Within r²SCAN, Ta2Ru5SiB2 [P4/mbm] is found to have a shear modulus of 168 GPa and a Young modulus of 426 GPa.
The (230) facet of Mg3CdS4 [Pmn21] was studied in r²SCAN, where its surface energy σ equals 0.6 J/m^2.
Within r2SCAN, with independent particles, YFeAl [P-62m] is found to have an imaginary part of the film's refractive index at 365 nm of 2.76 and a real part of the film's complex refractive index at 365 nm of 2.03.
MnPdO4 [Fdd2] was studied in r²SCAN, where its net magnetization equals 0.0 Bohr magnetons per atom.
Bi2NiO6 [P42/mnm] was studied in r2SCAN+U, where its min ω_opt(Γ) equals 64 cm-1 and its highest Γ-point phonon frequency without LO–TO splitting equals 666 cm-1.
Within derived from AMSET without the carriers' screening of phonons (r2SCAN's bands fitted to HSE06's, with spin-orbit coupling), and from the phonons' Boltzmann equation (r2SCAN+rVV10), Al2SnTe [I-42d] is found to have a ZT_max (p-type, T = 900 K, κ_ph scaled from 300 K) of 0.59.
Within ensemble Monte Carlo (on r2SCAN's valleys corrected by HSE06), ThCu2P2 [P-3m1] is found to have an electron drift velocity v_d at E = 100 kV/cm of 0.57 10⁷ cm/s.
Na2Pt(OH)6 [P-3] was studied in r2SCAN+rVV10, where its static dielectric constant κ equals 6.
Zn2GeS4 [I-42m] was studied in r²SCAN, where its formation energy from the elements equals -0.7 eV/atom.
The (110) facet of PbBiVO5 [C2/m] was studied in r²SCAN, where its surface energy σ equals 0.3 J/m^2.
Zn5SeS4 [I-4m2] was studied in r2SCAN with independent particles and HSE06's gap, at 589 nm, where its birefringence Δn at 589 nm for a photon energy below the direct gap equals 0.001 and its refractive index n at 589 nm (below the direct band gap) equals 2.42.
Cu2MgSiTeS3 [Cm] was studied in r²SCAN, where its formation energy from the elements equals -0.7 eV/atom.
SmMn6Sn4Ge2 [P6/mmm] (j: 0.6, double counting: fixed, bands: r2scan, kelvin: 600) was studied in r2SCAN+DMFT at 600 K with J = 0.6 eV and a fixed double counting, paramagnetic, with an assumed rate for phonons, where its paramagnetic ρ_DMFT(600 K) equals 220 μΩ·cm and its Seebeck coefficient S of the paramagnetic phase at T = 600 K from DMFT equals -6 μV K⁻¹.
Within r²SCAN, Tb2Fe3Al [P21] is found to have a shear modulus of 47 GPa and a Young modulus of 117 GPa.
Within G₀W₀@r2SCAN, MgS [F-43m] is found to have a hole complexity factor (G0W0) of 2.6, a G0W0 hole effective mass along the lightest direction of 1.76 m_e, a maximum directional hole effective mass (G₀W₀) of 1.76 m_e, an assured hole complexity factor (G0W0) of 2.4 and an assured m*_DOS,h (G₀W₀) of 2.96 m_e.
Tb2Fe17C2 [C2/m] was studied in r2SCAN+DMFT at 600 K with a fixed double counting (remark: 4f levels left out), where its visible light transmittance of a 10 nm metal film (DMFT) equals 19 %, its PM-phase bandgap E_g in the DMFT calculation of optical spectra equals 0.0 eV, its ∫σ_DMFT(ω)dω/∫σ_band(ω)dω for ħω below 0.5 eV equals 81 %, its α_DMFT(λ = 5000 nm) equals 31.2 per μm, its reflectivity at 5000 nm (DMFT) equals 85 % and its flat-surface solar absorptivity calculated by DMFT equals 32.4 %.
MnFeGaO4 [Imma] was studied in r2SCAN+U, where its volumetric mass density equals 5.30 g cm⁻³ and its formation energy ΔE_cp relative to the most competing phases equals 8 meV/atom.
In2Ga3P3S3 [Pmm2] was studied in HSE06, where its net magnetization equals 0.0 Bohr magnetons per atom.
Within Boltzmann equation in r2SCAN+U, TiV2O4 [Cmmm] (temperature: 300) (remark: without scattering by spins) is found to have a r2SCAN+U direction-averaged lattice thermal conductivity κ_L at 300 K of 12.5 W m⁻¹ K⁻¹, a minimum over directions of the lattice thermal conductivity κ_l at 300 K from Boltzmann transport using r2SCAN with a Hubbard U correction of 8.33 W m⁻¹ K⁻¹ and a r2SCAN+U Boltzmann-transport phonon thermal conductivity anisotropy factor (highest/lowest direction) at T = 300 K of 2.29.
Within r²SCAN, CaMg2N2 [P-3m1] is found to have a lattice thermal conductivity κ_a at 300 K from r2SCAN BTE calculations of 16.31 W m⁻¹ K⁻¹, a lattice thermal cond. κ_latt ∥ b (T = 300 K, r2SCAN, Boltzmann eq.) of 16.31 W m⁻¹ K⁻¹, a c-axis lattice thermal conductivity at 300 K from the Boltzmann transport equation with r2SCAN of 12.80 W m⁻¹ K⁻¹, a phonon mean free path at 50% cumulative lattice thermal conductivity at 300 K (BTE, r2SCAN) of 25.6 nm, a lattice contribution to the thermal conductivity at 300 K (directional average, single isotope per element, r2SCAN + BTE) of 15.57 W m⁻¹ K⁻¹ and a four-phonon (4ph) share of scattering among the phonons responsible for heat transport at 300 K from the Peierls–Boltzmann equation in r2SCAN of 6.7 %.
BaH(OH) [P4/nmm] was studied in r²SCAN, where its compression modulus equals 47 GPa.
Within r²SCAN, VIrBe4 [F-43m] is found to have a volumetric mass density of 8.05 g cm⁻³, a formation energy ΔE_cp relative to the most competing phases of -37 meV/atom, a cohesive energy of 5.02 eV/atom and a DOS at E_F of 0.48 per eV per atom.
NaAsS2 [P21/c] was studied in a thermal average over PBEsol's bands (fitted to HSE06's, with spin-orbit coupling), where its HSE06 hole conductivity mass m*_cond equals 1.338 m_e.
Ca2GaGe [Amm2] was studied in r²SCAN, where its shear modulus equals 38 GPa and its Young modulus equals 90 GPa.
Within r2SCAN+U, PtVO4 [Cmmm] (temperature: 300) (remark: without scattering by spins) is found to have a lattice thermal conductivity along the most conductive direction at 300 K (BTE, r2SCAN+U) of 75.06 W m⁻¹ K⁻¹, an orientation-averaged κ_ph at 300 K with all elements monoisotopic (Boltzmann transport, r2SCAN with a Hubbard U correction) of 47.74 W m⁻¹ K⁻¹, a κ_L along a at 300 K (BTE, r2SCAN+U) of 34.94 W m⁻¹ K⁻¹, a b-axis lattice thermal conductivity κ_l at T = 300 K from Boltzmann transport theory at the r²SCAN+U level of 32.26 W m⁻¹ K⁻¹ and a κ_L along c at 300 K (r2SCAN+U, phonon BTE) of 75.06 W m⁻¹ K⁻¹.
Within r²SCAN, Y3Ir [Pnma] is found to have a net magnetization of 0.0 Bohr magnetons per atom.
LuY3N4 [Cmmm] (gap: own, wavelength: 365, period: 100, width: 30, height: 150) was studied in Meep, on r2SCAN, where its WGP extinction ratio at 365 nm equals 11.9 dB and its WGP transmission T (λ = 365 nm) equals 75 %.
PdInSn2 [P4/mmm] was studied in r2SCAN+rVV10, where its volumetric mass density equals 8.66 g cm⁻³, its formation energy ΔE_cp relative to the most competing phases equals 340 meV/atom, its cohesive energy equals 3.50 eV/atom and its DOS at E_F equals 0.39 per eV per atom.
InO [I4/mmm] was studied in self-consistent phonons (a learned potential corrected by r2SCAN+rVV10, on DFT's structure as the potential relaxed it when warm), where its F_vib(600 K, SCPH, r2SCAN-corrected MLIP) equals -88.6 meV/atom, its mean atomic volume at 600 K by SCPH with an r²SCAN-corrected machine-learned force field equals 18.29 Å³/atom and its degree of anharmonicity at 600 K (SCPH, machine-learned potential corrected to r2SCAN+rVV10) equals 0.317.
Cd3Te2S [P3m1] was studied in AMSET without the carriers' screening of phonons (r2SCAN's bands fitted to HSE06's, with spin-orbit coupling), where its fraction of hole scattering due to polar phonons in the pure crystal at 600 K equals 93 %, its best-to-worst-axis S²σ ratio at 600 K from AMSET, at the hole concentration that maximises the best-axis S²σ equals 60.7, its peak thermoelectric power factor (PF) for holes along the most favorable axis calculated with AMSET at 600 K equals 6.8 μW/(cm K²), its σ (p = 10¹⁹ cm⁻³, 600 K, AMSET) equals 40 S/cm and its μ_h (p = 10¹⁹ cm⁻³, 600 K, AMSET) equals 25 cm²/(V s).
Within r2SCAN+U, CrAsO4 [Pnma] is found to have a volumetric mass density of 4.70 g cm⁻³ and a formation energy ΔE_cp relative to the most competing phases of 19 meV/atom.
HfTa3C2 [P-3m1] was studied in r²SCAN, where its volumetric mass density equals 14.37 g cm⁻³, its formation energy ΔE_cp relative to the most competing phases equals 36 meV/atom, its cohesive energy equals 8.25 eV/atom and its DOS at E_F equals 0.37 per eV per atom.